Formula	Space group	System	Method	Remark	Result
CHF3 adsorbed on bare CoSi2(111), ending in a Si-Co-Si trilayer	-	coverage 0.91 per nm², intact	r2SCAN+rVV10	not checked against measurements	energy of adsorption, negative when adsorption is favorable -0.19 eV
anatase TiO$_{2}$ with 1 Zn_Ti + 1 Zn_i per 8 f.u.	-	space group P1, fully optimized lattice, most stable atomic arrangement found, axes referred to ideal anatase with a ≤ b	LDA	the same calculation in r2SCAN+rVV10 missed its lab check; the cell is polar, so this may be a frozen ferroelectric's response	soft-mode frequency along the a axis 95 cm^-1; soft-mode frequency (E ∥ b) 216 cm^-1; ω$_{soft}$ (E ∥ c) 360 cm^-1; Δε$_{soft}$/ε$_{ion}$ along a 0.10; soft-mode dielectric strength normalised to the sum over all polar phonons (E ∥ b) 0.13; fraction of the c-axis ionic permittivity due to the soft mode 0.09
the reaction 2 MoOF4(g) + 3 H2(g) → Mo(s) + MoO2F2(g) + 6 HF(g)	-	-	optB88-vdW//rev-vdW-DF2	this method missed its lab check, putting depositions too far uphill	electronic energy change of the reaction, ΔE 2.52 eV; thermodynamic driving force as ΔG of reaction at 200 °C, each gas at 1 bar 1.35 eV; thermodynamic driving force as ΔG of reaction at 300 °C, each gas at 1 bar 1.03 eV; thermodynamic driving force as ΔG of reaction at 400 °C, each gas at 1 bar 0.72 eV
indium gallium oxide (amorphous, 1 In per 2 Ga)	-	O atom (bonded to 3 Ga; 2.74 Å from the defect) at an O vacancy (charge 0; the missing O was bonded to 2 In and 2 Ga; nearest metals Ga at 1.5 Å, In at 1.9 Å, In at 2.3 Å, Ga at 2.5 Å and Ga at 3.4 Å)	r2SCAN	not checked against measurements; a learned potential made the glass; with the core hole its sign may differ	initial-state O 1s core-level shift (CLS) from the mean O binding energy in the defect-free film 0.26 eV; initial-state oxygen 1s core-electron binding energy minus that of the same atom without the defect 0.28 eV
Si$_{0.5}$Ge$_{0.5}$(100)-(2×1), with one Cl on each dimer atom	-	etch step (*Si)SiCl3 + *Ge-Cl → *Si-*Ge + SiCl4(g) (SiCl4 leaving, with a neighbour's Cl; once the site has reacted with 2 Cl2), surface area of 1.22 nm² per cell	r2SCAN+rVV10	includes the strain of a crowded layer; one random arrangement of the alloy	ZPVE correction to the reaction barrier -0.01 eV
methylated a-SiO$_{2}$ (SiOCH model) with 2.8 Si-CH$_{3}$ and 1.4 OH per nm²	-	reaction O-H* + AlMe2(OiPr) → O-AlMe2* + iPrOH (AlMe2(OiPr) = isopropoxodimethylaluminium), 1.45 nm² supercell, gas pressure 10 Pa	transition-state theory on ωB97M-V//r2SCAN+rVV10	r2SCAN+rVV10 missed its lab check on sticking probabilities; an upper limit; no saddle was found; one patch of a glass that a learned potential made; the slab may have a lower form	log10 of the reaction probability at 250 °C 0.0
interstitial H at the coincidence interface of Al-terminated θ-CuAl2(001) with TiN(001)	-	areal solute density 1/0.72 nm⁻², commensurate 1:4 surface cells, θ = 0°, ε(TiN) = 0.3%, 0.3%	PBEsol	the same calculation in r2SCAN missed its lab check; an idealized interface, with no sites tried inside the TiN	free-surface minus interface segregation energy per solute atom (Rice-Wang, negative = embrittling), with the solute on the TiN fracture surface 0.57 eV
monoclinic Al$_{8}$Mo$_{3}$	#12	Al$_{\mathrm{Mo}}$, 2-fold Wyckoff position with site symmetry 2/m, cell angle β = 101°	PBEsol + dilute-defect thermodynamics with r2SCAN vibrations	not checked against measurements	lg c$_{d}$ at thermal equilibrium, 400 °C, stoichiometric material, c$_{d}$ per lattice site -20.7; lg c$_{d}$ at thermal equilibrium, 400 °C, +0.2 at.% Al off stoichiometry, c$_{d}$ per lattice site -11.0; lg c$_{d}$ at thermal equilibrium, 400 °C, +0.2 at.% Mo off stoichiometry, c$_{d}$ per lattice site -30.0
adsorbed CH$_{3}$CHC on Sc–Si-terminated ScSi(010) (lattice constants ordered c < a < b)	-	-	rev-vdW-DF2	-	Bader charge on the adsorbate (net) -2.05 e; ΔΦ upon adsorption (1 adsorbate per 1.16 nm²) 0.09 eV; ω$_{max}$ of the adsorbate (harmonic) 2986 cm^-1
freestanding 2H-phase MoS$_{2}$ monolayer with one Mo atom replaced by Nb under 2% in-plane biaxial compression	-	-	dielectric-dependent range-separated hybrid r2SCAN	-	stable defect charge q (E$_{F}$ = midgap) -1 e; maximum stable defect charge q$_{max}$ 0.00 e; minimum stable charge state -1 e
orthorhombic MoN	#62	hydrogen hopping between interstitial positions, tunneling neglected, along the fastest direction [010], p(H$_{2}$) = 1 bar, assuming a dilute solution and no compound formation	RPBE + harmonic transition-state theory on rescaled r2SCAN geometries and vibrations	not checked against measurements; the defect's cell may have distorted, which slightly raises its energy	log10 permeability in atoms/(m·s) at 100 °C -19.6; log10 permeability in atoms/(m·s) at 400 °C -2.2; log10 permeability in atoms/(m·s) at 800 °C 5.9
slab of Al$_{0.25}$Ga$_{0.75}$N with Si$_{3}$N$_{4}$-covered polar faces	-	Si dangling bond (backed by three N) (charge 0; spin moment 1 μB; 1.0 Å into the amorphous Si3N4 from the interface at the N face (000-1) of Al0.25Ga0.75N; nearest its centre are Si at 0.0 Å, N at 1.8 Å and N at 1.8 Å) in a stack	PBEsol on HSE06 geometries	atoms' shifts narrowly missed their lab check; one small model of the interface	Si 2p ΔBE due to the defect (initial state, single atom, r = 0.0 Å from the defect centre) 0.15 eV; average initial-state N 1s BE shift due to the defect for 3 atoms 1.8 Å from its center 0.07 eV; Si 2p ΔBE due to the defect (initial state, single atom, r = 2.7 Å from the defect centre) 0.03 eV; N 1s ΔBE due to the defect (initial state, single atom, r = 2.7 Å from the defect centre) 0.10 eV; Si 2p ΔBE due to the defect (initial state, single atom, r = 2.9 Å from the defect centre) 0.02 eV; Ga 2p ΔBE due to the defect (initial state, single atom, r = 3.0 Å from the defect centre) 0.02 eV
4H-SiC(0001), with one OH on each top Si atom	-	MoF6 adsorbed, 0.98 nm² cell	r2SCAN+rVV10	an electron probably moves on adsorption; on the hexagonally stacked one of this polytype's two terraces	d$_{min}$(F_molecule–H_surface) 2.16 Å; net Bader charge of the adsorbed molecule -0.13 e
Cl on O's site in amorphous In-Ga-Zn oxide (In:Ga:Zn = 1:1:2)	-	at an O site originally bonded to Ga at 1.88 Å, Zn at 2.02 Å, Zn at 2.07 Å, Zn at 2.08 Å, Fermi level at the conduction band minimum, against ½Cl2 and ½O2	r2SCAN	a learned potential made the glass; not checked against measurements; one site in one model; may include the glass's own relaxation	E$_{f}$ (q = +1) 1.45 eV
wet chemical oxidation of the Si-Ge bond in SiGe (cluster model SiH$_{2}$F-GeH$_{3}$) by HO$_{2}$⁻ in water	-	multistep oxidation in 1 M etchant with 3 extra explicit solvent waters	B3LYP-D4/C-PCM	this method missed its lab check; another path, with a much lower barrier, may be taken instead; ωB97M-V's barriers for Ge and SiGe are far above those from measured etch rates	Gibbs free energy increase at 25 °C between the two points that define the ωB97M-V barrier 22.2 kJ mol⁻¹
a single Cu adatom on Cu(111) with a quarter monolayer of O	-	-	RPBE	not checked against measurements; the added element's arrangement is assumed	minimum activation energy for surface diffusion by hopping 0.787 eV
(3-aminopropyl)triethoxysilane adsorbed on bare β-Mo2N(001)	-	0.69 intact molecules per nm²	r2SCAN+rVV10	the surface is metastable, as it has a lower form	minimum O-Mo distance between adsorbate O and surface Mo 2.35 Å; minimum N-Mo distance between adsorbate N and surface Mo 2.27 Å; largest-magnitude change in C-O bond length on adsorption (signed) 0.050 Å; largest-magnitude change in Si-O bond length on adsorption (signed) 0.038 Å; largest Δd(C-C) on adsorption 0.016 Å
short-circuited W(110)/wurtzite AlN(0001)/W(110) capacitor	-	monodomain ferroelectric 12 cation layers thick, bcc W strained to be commensurate with it, sharp interfaces	PBEsol with a finer k-mesh on r2SCAN+rVV10 geometries	the same calculation in HSE06 missed its lab check	n-type Schottky barrier with polarisation pointing away from the interface 1.72 eV; electron injection barrier at the electrode to which the polarization points 2.45 eV; p-type Schottky barrier with polarisation pointing away from the interface 2.52 eV; Φ$_{p}$ (P pointing toward the interface) 1.78 eV
Ga–P bond cleavage in Ga(OH)$_{2}$(H$_{2}$O)-PH$_{2}$ (a cluster model of GaP) by HCl in aqueous solution	-	3 additional explicit water molecules, 1 M preassociated etchant, incoming ligand binds to the metal first	ωB97M-V/C-PCM//B3LYP-D4	this method missed its lab check; includes the metal's uptake of water; the metal may hold too few waters	Gibbs free energy of association of the separated reactants into the reactant complex at 25 °C -44.8 kJ mol⁻¹; G$_{rel}$ of the 1st intermediate (intact bond, new metal-bound group other than H2O, T = 25 °C, referenced to separated reactants) -68.9 kJ mol⁻¹; ΔG‡ of TS2 (3 H transfers) measured from the separated reactants at 25 °C 3.8 kJ mol⁻¹; Gibbs free energy of the second intermediate (bond intact, new non-water ligand on the metal) relative to the separated reactants at 25 °C -48.3 kJ mol⁻¹; Gibbs free energy of the product complex relative to the separated reactants at 25 °C -50.1 kJ mol⁻¹
self-trapped holes (a peroxide at charge +2) in amorphous In-Ga-Zn oxide (In:Ga:Zn = 1:1:4)	-	on atoms within a few Å of an O site at the top of the valence band, originally bonded to Zn at 1.87 Å, Zn at 1.94 Å, Zn at 1.96 Å, Fermi level at the conduction band minimum, against the perfect film	HISS	a learned potential made the glass; not checked against measurements, and a related check on crystals missed; a single hole may be bound too weakly; one site in one model; a lower form of another sort isn't counted	E$_{f}$ (q = +1) 2.28 eV
gas-phase dissociation IrCp(CNMe)⁻ → Ir(CNMe) + Cp⁻	-	CNMe: methyl isocyanide	ωB97M-V//ωB97X-D3(BJ)	not checked against measurements	dissociation energy D_0 2.67 eV
otherwise H-covered Si(001)-2×1	-	band of the Si-Cl stretch of Cl bonded to Si (2 modes per cell) at the reacting site after the step SiH2Cl2(g) → SiH2Cl* + Cl* (at the two atoms of one dimer (bare Si and bare Sn)), 2.4 nm² cell	rev-vdW-DF2	the product may have lower forms	bond length averaged over the stretching bonds 2.090 Å
bare (100) face of MgO	-	N atom (bonded to H and 2 C, and to Mg of the surface) of intact adsorbed HNMe2, coverage 0.71 × 10¹⁴ cm⁻²	PBEsol ΔSCF on r2SCAN+rVV10 geometries	not checked against measurements	core-level N 1s binding-energy shift (relative to N bonded to H and 2 C in gaseous HNMe2) -0.18 eV
Ru(CO)$_{2}$(NH$_{3}$) → Ru(CO)$_{2}$ + NH$_{3}$ (gas phase)	-	-	r2SCAN-D4//ωB97X-D3(BJ)	not checked against measurements	bond dissociation energy at 0 K 1.46 eV
CF$_{3}$(ads) → CF$_{2}$(ads) + F(ads) on the Ru(0001) surface	-	-	optB88-vdW//rev-vdW-DF2	not checked against measurements	reaction energy for separately adsorbed reactants and products -0.55 eV
bcc W(110) slab with one C adsorbate atom per surface supercell	-	surface unit cell of area 114 Å²	PBEsol + Boltzmann transport	the same calculation in r2SCAN missed its lab check	diffuse scattering fraction 1 - p (0 for specular scattering) 0.328; Δρ·d per surface, thick-film limit, averaged over current directions 4.40 μΩ cm nm; excess resistivity × film thickness per surface, thick-film limit, for current flow along [001] 5.32 μΩ cm nm; excess resistivity × film thickness per surface, thick-film limit, for current flow along [1-10] 3.47 μΩ cm nm; σ$_{d}$ (diffuse scattering, per defect) 30.4 Å²; increase in ρt over the clean surface, normalized to 1 defect per nm² 4.08 μΩ cm nm
SiI$_{2}$N(CH$_{3}$)$_{2}$* → SiIN(CH$_{3}$)$_{2}$* + I* on the Si-terminated C54-TiSi$_{2}$(111) surface	-	-	rev-vdW-DF2	this method missed its lab check	transition-state energy relative to the adsorbed reactant 0.28 eV
cubic Rh	#225	Sn$_{\mathrm{Rh}}$	r2SCAN + defect scattering theory	-	specific residual resistivity (dilute limit) 3.29 μΩ cm per at.%
indium zinc oxide (amorphous, 1 In per 2 Zn)	-	O atom (bonded to 1 In and 2 Zn; 2.69 Å from the defect) at interstitial H (charge -1; as a hydroxyl; nearest metals Zn at 2.3 Å, Zn at 2.6 Å, Zn at 2.6 Å, Zn at 2.6 Å and Zn at 2.7 Å)	r2SCAN	not checked against measurements; a learned potential made the glass; it may ionize in a larger cell; metals trap two of the electrons, and in HSE06 such forms are almost never as stable as charge +1; without the cell's charged background, about 0.2 eV higher per unit of positive charge; with the core hole its sign may differ	initial-state O 1s core-level shift (CLS) from the mean O binding energy in the defect-free film -0.39 eV; initial-state oxygen 1s core-electron binding energy minus that of the same atom without the defect 0.00 eV
substrate-free HfO$_{2}$ film with a thickness of 5 cation layers, cut parallel to the (111) plane of the polar Pca21 crystal	-	polar axis [001], no adsorbates	r2SCAN+rVV10	not checked against measurements; includes the effect of the field from its faces' net charge	excess stress per surface in the direction of the 7.11 Å cell edge (positive values tensile) 3.13 N/m; excess in-plane normal force per unit width per face perpendicular to the 7.11 Å cell edge (positive in tension) 3.07 N/m; magnitude of the shear component of the excess stress per face along the 7.11 Å axis 0.13 N/m
reaction of the silicon oxynitride model cluster Si(NH$_{2}$)$_{2}$(OH)-OSiH$_{3}$ with aqueous OH⁻ to break the Si–O bond	-	3 additional explicit water molecules, 1 M etchant, associative mechanism	DLPNO-CCSD(T)/CBS//B3LYP-D4 plus ωB97M-V/SMD solvation	this method missed its lab check; the change with temperature is unreliable	log₁₀(k$_{TST}$/s⁻¹) per bond (80 °C, [etchant] = 1 M) 3.0
ion-pair production in the gas phase (e + MnOF → MnO⁺ + F⁻ + e)	-	-	ωB97M-V//ωB97X-D3(BJ)	not checked against measurements; spin-contaminated	thermochemical threshold at 0 K 10.09 eV